{"formula": "Mn2NaFr3Cl8", "sg": "#164", "xc": "r2SCAN+U+rVV10", "effective mass of electrons [m_0]": 0.48}